Computed values

| formula | symmetry | method | result |
|---|---|---|---|
| NaOsH2Cl8 | C2/m | r²SCAN+rVV10 | cohesive energy per atom with spin-orbit coupling (SOC) 2.94 eV/atom |
| PbYCuSe2S | Cmcm | HSE06 | computed energy band gap 2.35 eV |
| SrLaNi2P2 | P-3m1 | r²SCAN | DOS at EF 0.33 per eV per atom |
| Ba2Pd6InAs | R-3m | r²SCAN | interband imaginary permittivity ε″ at 3 eV 8.5; interband imaginary permittivity ε″ at 5 eV 4.6 |
| Al₂TlBr₈ | C2/m | r²SCAN+rVV10 | volume per atom 33.0 Å^3/atom |
| GaIr₄Y₂Ge₃ | P4̄m2 | r²SCAN | average atomic basin volume of yttrium from Bader analysis 15.0 Å3; average atomic basin volume of iridium from Bader analysis 22.6 Å3; average atomic basin volume of gallium from Bader analysis 13.0 Å3; average atomic basin volume of germanium from Bader analysis 14.5 Å3 |
| AlWSi | P3₂12 | r²SCAN | G 139 GPa; Young modulus 341 GPa; negative ratio of transverse to axial strain 0.22; theoretical density 9.34 g/cm³; bulk modulus −V(∂P/∂V) 205 GPa; universal elastic anisotropy index 0.22 |
| La2PtP | R-3m | r²SCAN+rVV10 | worst-axis ρ0λ 21.2 ×10⁻¹⁶ Ω m² |
| Pt₂PdMn | P4/mmm | r²SCAN | volume-normalized absorption cross section of a small nanosphere in water (400–700 nm) 12 μm²/μm³; volume-normalized absorption cross section of a small nanosphere in water (700–1350 nm) 4.4 μm²/μm³ |
| RhFeZr₂ | P4/mmm | r²SCAN | R at λ = 450 nm 48 %; R at λ = 550 nm 49 %; R at λ = 633 nm 52 %; R at λ = 650 nm 53 % |
| CuPbF₄ | I4/mcm | r²SCAN | effective mass of electrons 5.00 m₀ |
| MnNi₂GeO₆ | R3 | r²SCAN+U | average atomic basin volume of nickel from Bader analysis 8.5 Å3; average atomic basin volume of manganese from Bader analysis 6.8 Å3; average atomic basin volume of germanium from Bader analysis 6.2 Å3; average atomic basin volume of oxygen from Bader analysis 10.7 Å3 |
| TiTl₂Br₆ | Fm3̄m | HSE06 | computed minimum vertical gap between the valence and conduction bands 2.47 eV; computed Eg^SOC 2.34 eV; computed spin-orbit-corrected direct band-gap energy 2.34 eV |
| W₂LuCsO₈ | P2/c | r²SCAN | stiffness matrix element C44 50.7 GPa; stiffness matrix element C55 19.8 GPa; stiffness matrix element C66 24.8 GPa; stiffness matrix element C15 -1.4 GPa; stiffness matrix element C25 1.7 GPa; stiffness matrix element C35 -15.3 GPa |
| Ni6ZnP3 | Cmc21 | r²SCAN | shortest Ni–P bond length 2.16 angstrom; shortest Ni–Zn bond length 2.47 angstrom |
| C₄H₆N₂OS | P2₁2₁2₁ | r²SCAN+rVV10 | electron effective mass for density of states calculations 6.0 m₀; Nc at 300 K 3.7e+20 cm^-3; CB1–CB2 separation 0.00 eV; hole mass 4.4 m₀; hole density-of-states effective mass 6.4 m₀; valence-band effective DOS at 300 K 4e+20 cm^-3 |
| CoBa₂N₂ | C2/m | r²SCAN | enthalpy of formation -0.55 eV/atom |
| LaBa₂TlO₅ | Cmc2₁ | r²SCAN | computed energy band gap 1.35 eV |
| Nb3V8In | P3m1 | r²SCAN | Re εr at 633 nm wavelength -0.53; imaginary part of the dielectric function at 633 nm 29 |
| Ca9B2C4Cl8 | Cmcm | r²SCAN shifted to the HSE06 gap | refractive index along the a axis at 589 nm 2.09; index of refraction along b at a wavelength of 589 nm 2.07; c-axis refractive index at 589 nm 2.59 |
| AlPdLaN | P4/nmm | r²SCAN | principal EFG component Vzz at the La site -7.33 ×10²¹ V/m²; asymmetry parameter of the electric field gradient at La 0.00; absolute value of eQV_zz/h at the lanthanum nucleus 36.5 MHz; position of the highest-frequency peak in the lanthanum NQR spectrum 7.82 MHz; principal EFG component Vzz at the Al site -3.91 ×10²¹ V/m²; asymmetry parameter of the electric field gradient at Al 0.00 |
| MnPdPtZn | I-4m2 | r²SCAN | enthalpy of formation -0.65 eV/atom |
| MnCuAu2 | P4/mmm | r²SCAN | enthalpy of formation -0.20 eV/atom |
| C16H15N2O3P | P-1 | r²SCAN+rVV10 | enthalpy of formation -0.25 eV/atom |
| CaGaAl2 | Pnma | r²SCAN | absolute value of eQV_zz/h at the gallium nucleus 11.3 MHz; position of the highest-frequency peak in the gallium NQR spectrum 5.72 MHz |
| InCs₅Br₆ | C2/m | r²SCAN+SOC | SOC-induced valence-band spin splitting 0.00 meV; VB spin-splitting coefficient α 0.00 eV Å; spin-orbit-induced spin splitting in the conduction band 0.00 meV; spin-splitting strength α in the conduction band 0.00 eV Å |
| Zr5Te4 | I4/m | HSE06 | computed energy band gap 0.00 eV |
| Cu5Zn4Te3O18 | C2/c | r²SCAN+U | copper 3d occupation number per atom 9.2; occupied Cu 3d band centre relative to the VBM -3.42 eV; zinc 3d occupation number per atom 9.9; occupied Zn 3d band centre relative to the VBM -4.77 eV; tellurium 5s occupation number per atom 0.7; occupied Te 5s band centre relative to the VBM -10.20 eV |
| ThSb₂ | P4/nmm | r²SCAN+rVV10 | normalized first moment of the occupied Sb 5p projected density of states about EF -2.33 eV |
| Nb₃MgCa₄N₈ | R3̄m | r²SCAN | width of the energy range where the principal components of Re ε differ in sign 0.00 eV; average imaginary part of the interband relative permittivity (800–2500 nm) 1.2 |
| Al₃Co₂Mg | P4/mmm | r²SCAN | principal EFG component Vzz at the Mg site 0.27 ×10²¹ V/m²; asymmetry parameter of the electric field gradient at Mg 0.00; absolute value of eQV_zz/h at the magnesium nucleus 1.28 MHz; position of the highest-frequency peak in the magnesium NQR spectrum 0.383 MHz; principal EFG component Vzz at the Co site 0.62 ×10²¹ V/m²; asymmetry parameter of the electric field gradient at Co 0.00 |
| Al₂Ga₂ScSr | P3̄m1 | r²SCAN | principal EFG component Vzz at the Sc site -0.04 ×10²¹ V/m²; asymmetry parameter of the electric field gradient at Sc 0.00; absolute value of eQV_zz/h at the scandium nucleus 0.231 MHz; position of the highest-frequency peak in the scandium NQR spectrum 0.049 MHz; principal EFG component Vzz at the Ga site 4.93 ×10²¹ V/m²; asymmetry parameter of the electric field gradient at Ga 0.00 |